According to DFT (r2SCAN), intermetallic Sc5Rh2 (space group C2/c, no. 15) has a net magnetic moment of 0.00 μB/atom.

At the DFT (r2SCAN) level, praseodymium copper antimonide (PrCuSb2) (space group P4/nmm, no. 129) shows a field gradient Vzz (Cu) of -0.06 ×10²¹ V/m², a field gradient's asymmetry (Cu) of 0.00, a quadrupole coupling size (Cu) of 0.338 MHz and a highest NQR line (Cu) of 0.169 MHz.

At the DFT (r2SCAN) level, intermetallic TaMoPt2 (space group Pmm2, no. 25) shows an elastic constant (C44) of 138 GPa, an elastic constant (C55) of 120 GPa and an elastic constant (C66) of 129 GPa.

At the r2SCAN+U level, bismuth plutonium oxide (BiPuO4) (space group I4_1/amd, no. 141) shows a mean Bader charge (Bi) of 2.15 e, a mean Bader charge (Pu) of 2.55 e and a mean Bader charge (O) of -1.18 e.

At the DFT (r2SCAN) level, intermetallic VRhPdAu (space group P4mm, no. 99) shows a field gradient Vzz (V) of 1.19 ×10²¹ V/m², a field gradient's asymmetry (V) of 0.00, a quadrupole coupling size (V) of 1.49 MHz, a highest NQR line (V) of 0.320 MHz, a field gradient Vzz (Rh) of 4.18 ×10²¹ V/m² and a field gradient's asymmetry (Rh) of 0.00.

At the DFT (r2SCAN) level, FePS (space group P21/c) shows a r2SCAN gap without the coupling of 0.67 eV. In experiments on it, the band gap is 0.25 eV (arsenopyrite type, ceramic, thermal gap, from resistivity above 500 K, resistivity vs temperature).

At the hybrid DFT (HSE06) level, potassium fluoride (KF4) (space group P4/mbm, no. 127) shows a calculated band gap of 4.03 eV.

At the hybrid DFT (HSE06) level, cobalt niobium telluride (CoNbTe2) (space group P2_1/c, no. 14) shows a calculated band gap of 0.08 eV.